VRh7 (space group Fm-3m)
functional: PET-OMat-S (machine-learned potential)
remark: without LO-TO splitting
highest zone-center phonon: 247 cm-1